DFT results

| Crystal | Space group | Method | Result |
|---|---|---|---|
| FeV(BO₃)₂ | R32 | r2SCAN+U | largest atomic moment 4.05 μB; magnetisation 0.00 T; lead of parallel spins over the best other order -62 meV per magnetic atom |
| RaOs₂O₆ | P1̄ | r²SCAN | largest atomic moment 0.95 μB; magnetisation 0.00 T |